Calculated properties

When the SrMgAu2Ga2 (10-10) surface (space group P-3m1) (thickness t = 11.6 Å) is calculated with HSE (remark: doubtful), the density of states N(E) averaged over approximately EF ± 0.2 eV is 0.421 states/eV per atom.
We ran r2SCAN+SOC on a neutral Ta vacancy (next to 12 Al) in Ta2CuAl5 (space group P4/mmm) (32-atom cell, from the pure elements) and found that its defect formation enthalpy ΔHf is 1.2 eV.